Calculated properties

| Formula | Space group | Case | Functional | Remark | Smallest-magnitude principal component of the indium-115 hyperfine interaction [MHz] | Principal ¹¹⁵In hyperfine coupling constant of intermediate magnitude [MHz] | A(¹¹⁵In) principal value (largest in magnitude) [MHz] |
|---|---|---|---|---|---|---|---|
| monoclinic HfO2 | P21/c | In on Hf's site next to Nb on Hf's site, charge +1, spin 1/2, about C1 symmetry, nucleus: In with 7 O at 2.09 to 2.34 Å, part of the defect, 2.21 Å from the atom with the most spin | HSE06 | the isotropic part lacks core polarization | -66.3 | -68.0 | -72.3 |
| c-indium oxide | - | substitutional Rh on the In site, charge +1, spin 1/2, on the In site with 6 O at a mean 2.18 Å, about Ci symmetry, nucleus: In with 6 O at 2.13 to 2.24 Å, 3.34 Å from the atom with the most spin, mean of 2 alike | HSE06 | the isotropic part lacks core polarization | -9.56 | -10.5 | -10.6 |